When the reaction Zr(HCOO)3* + F* → Zr vacancy + ZrF(HCOO)3(g) at a top Zr atom (originally bonded to 6 F) on (1̄11) face of β-ZrF₄ (1.80 nm² cell) is calculated with RPBE//r2SCAN+rVV10 (remark: not checked against measurements), the etch product desorption energy is 0.14 eV. When the reaction Hf(NH2)4* → Hf vacancy + Hf(NH2)4(g) at a top Hf atom (originally bonded to 6 F; already out on the surface, 6.3 Å from its lattice site) on surface-fluorinated monoclinic HfO₂(1̄11) (F coverage: 18.3 atoms/nm²) (in a rebuilt form of the surface, 1.31 nm² cell) is calculated with HSE06-D3(BJ)//r2SCAN+rVV10 (remark: not checked against measurements; the surface has many rebuilt forms, and lower ones may exist; the surface is metastable, as it has a lower form), the etch product desorption energy is 4.26 eV. We ran r2SCAN+rVV10 on the reaction In(dmae)3* → In vacancy + In(dmae)3(g) (dmae = 2-dimethylaminoethoxide) at a top In atom (originally bonded to 6 F) on (011̄2) InF₃ surface (1.17 nm² cell) (remark: not checked against measurements; crowded by its periodic images) and found that its etch product desorption energy is 5.06 eV. When the reaction GaBr2* + F* → Ga vacancy + GaFBr2(g) at a top Ga atom (originally bonded to 6 F) on GaF₃ (011̄2) facet at its site of sixfold coordination (2.01 nm² cell) is calculated with RPBE//r2SCAN+rVV10 (remark: not checked against measurements; a state may be metastable), the etch product desorption energy is 0.84 eV.